First-principles data

Q: What does HSE give for the (100) facet of orthorhombic RhVAs (Pnma) (outermost layer V, subsurface Rh, from the bulk band edges)?
A: The ionization potential (IP) is 3.71 eV.

Task: estimate the r²SCAN result for the (100) facet of tetragonal Rh5MgSc4 (P4/mmm) (outermost layer Sc4Mg, subsurface 5 Rh).
Answer: workfunction 3.33 eV

Task: estimate the r2SCAN+rVV10 with HSE06 band edges result for an Al substitutional on Ge (AlGe) in monoclinic PdGeS3 (C2/m).
Answer: number of unpaired electrons (q = 0) 1 and number of unpaired electrons (q = -1) 0.00

Task: estimate the r²SCAN result for the (100) facet of lisiguangite (PtCuBiS3) (outermost layer Bi, subsurface Cu, 3 S, Bi, 2 Pt, Cu and 3 S, from the bulk band edges).
Answer: electron affinity χ 2.68 eV